First-principles data

[r²SCAN] BaVNiAs2 [I-4m2, No. 119] (remark: without LO-TO splitting): highest zone-center phonon frequency = 311 cm⁻¹
[r²SCAN] MoPd4 [I4/m, No. 87]: lattice constant a = 6.206 Å, lattice constant c = 3.845 Å, density = 11.70 g/cm³, mean distance to the nearest neighbour = 2.717 Å, shortest distance from Pd to its first shell of neighbours = 2.715 Å, longest distance from Pd to its first shell of neighbours = 2.848 Å
[r²SCAN] MgNi3Ag2 [P-3m1, No. 164]: density of states within about 0.2 eV of the Fermi level = 0.555 states/eV per atom
[HSE] TiNiCuAl [F-43m, No. 216], +0.5% biaxial strain parallel to (001) (remark: without LO-TO splitting): highest zone-center phonon frequency = 313 cm⁻¹
[AM05] Mo3RuCN3 [Pm, No. 6]: density of states within about 0.2 eV of the Fermi level = 0.386 states/eV per atom
[SevenNet-l3i5 (machine-learned potential)] CdLaPt2Al2 [P-3m1, No. 164] (remark: without LO-TO splitting): highest zone-center phonon frequency = 272 cm⁻¹
[PBEsol+D3] Rb4AuI3 [Cmmm, No. 65], under 6 GPa pressure (remark: doubtful: it relaxed to a cell whose proportions differ from the given one's by over 8%): computed band gap = 2.9 eV
[GGA-PBEsol] MgZrPdCu [F-43m, No. 216]: formation energy = -0.4 eV per atom
[rev-vdW-DF2] Hf2TiS6 [P-3m1, No. 164], +1% biaxial strain parallel to (0001): computed band gap = 0.6 eV
[HSE] Cd2HgSSe2 [P3m1, No. 156]: volume = 28 Å³ per atom
[AM05] Ti4TaAg3Al2 [P4mm, No. 99] (remark: doubtful: it includes the strain energy of another functional's geometry): formation energy = -0.1 eV per atom
[HSE03] B3Al2As4Sb [R3m, No. 160]: computed smallest direct gap = 0.780 eV, hole mass (harmonic mean over directions) = 0.296 m_e
[GGA-PBEsol] Sr2CaF6 [Immm]: formation energy = -3.9 eV per atom
[r2SCAN+rVV10] Sr2AgAuNi2Si4 [C222, No. 21]: density of states within about 0.2 eV of the Fermi level = 0.520 states/eV per atom
[LDA] LaMnSbO6 [P312, No. 149]: volume = 13 Å³ per atom
[HSE] ZnO (zinc(II) oxide) [P6_3/m, No. 176]: computed smallest direct gap = 2.722 eV [experimental value: ZnO (P63mc): band gap 3.37 eV (300 K)]